DFT results

Calculations on amorphous SiO₂ bearing 4.1 OH per nm², with adsorbed BCl₃ (molecular adsorption, coverage 0.69 nm⁻²) with RPBE-D3//r²SCAN+rVV10 (remark: the same calculation in r2SCAN+rVV10 missed its lab check; one small patch, and a learned potential made the glass; the surface is metastable, as it has a lower form) yield an adsorption energy E_ads (negative = exothermic) of -0.53 eV. Calculations on SiH4 adsorbed on aminated monoclinic HfO2(001), with 3.8 bridging NH2 and 3.8 bridging OH per nm² (coverage 0.95 per nm², intact) with RPA@PBEsol//r²SCAN+rVV10 (remark: not checked against measurements; the surface is metastable, as it has a lower form) yield an adsorption energy E_ads (negative = exothermic) of -0.21 eV. Calculations on SiF₄ on clean Si(100)-p(2×2) with buckled dimers (molecular adsorption, coverage 0.85 nm⁻²) with RPBE-D3//r²SCAN+rVV10 (remark: the same calculation in r2SCAN+rVV10 missed its lab check; at best metastable, as a reacted form is lower in r2SCAN+rVV10) yield an adsorption energy E_ads (negative = exothermic) of -0.25 eV. With HSE06-D3//r²SCAN+rVV10, we obtain for SiMe3Cl adsorbed on bare α-Al2O3(0001) (molecular adsorption, coverage 0.73 nm⁻²) (remark: not checked against measurements; at best metastable, as a reacted form is lower in r2SCAN+rVV10) an adsorption energy E_ads (negative = exothermic) of -1.31 eV. With vdW-DF2, we obtain for octafluorocyclobutane adsorbed on bare Mo(110) (molecular adsorption, coverage 0.89 nm⁻²) (remark: the same calculation in r2SCAN+rVV10 missed its lab check) an adsorption energy E_ads (negative = exothermic) of -0.32 eV.